Al0.5Y0.26Si0.24O1.62 glass was studied in r2SCAN+rVV10 (remark: a learned potential made the glass), where its density equals 3.560 g/cm³, its Young's modulus equals 113 GPa, its mean coordination of the cations equals 4.88, its mean bond length equals 1.944 Å and its formation energy equals -3.33 eV/atom.
amorphous Zr64Si36 oxide was studied in r2SCAN+rVV10 (remark: a learned potential made the glass), where its density equals 4.367 g/cm³, its Young's modulus equals 112 GPa, its mean coordination of the cations equals 5.51, its mean bond length equals 2.002 Å and its formation energy equals -3.38 eV/atom.
amorphous Fe42B33Co25 was studied in DFT (r2SCAN) (remark: a learned potential made the glass), where its density equals 7.393 g/cm³, its mean coordination equals 11.9, its mean bond length equals 2.374 Å and its formation energy equals -0.0268 eV/atom.
Within r2SCAN+rVV10, amorphous Hf55Nb30Ta15 oxide (remark: a learned potential made the glass) is found to have a density of 7.393 g/cm³, a Young's modulus of 104 GPa, a mean coordination of the cations of 6.04, a mean bond length of 2.045 Å and a formation energy of -3.32 eV/atom.
non-crystalline Ni0.82P0.18 was studied in DFT (r2SCAN) (remark: a learned potential made the glass), where its density equals 8.281 g/cm³, its mean coordination equals 11.8, its mean bond length equals 2.456 Å and its formation energy equals -0.206 eV/atom.
amorphous Ge40Te49.8Se10.2 was studied in a learned potential, where its density equals 5.197 g/cm³, its number density equals 31.09 atoms/nm³ and its mean coordination equals 2.902.
amorphous Fe71B15W14 was studied in DFT (r2SCAN) (remark: a learned potential made the glass), where its density equals 9.658 g/cm³, its mean coordination equals 12.2, its mean bond length equals 2.542 Å and its formation energy equals 0.149 eV/atom.
Within r2SCAN+rVV10, silicon yttrium oxynitride glass (Si0.71Y0.29O1.237N0.412) (remark: a learned potential made the glass) is found to have a density of 3.440 g/cm³, a Young's modulus of 101 GPa, a mean coordination of the cations of 4.65, a mean bond length of 1.926 Å and a formation energy of -2.71 eV/atom.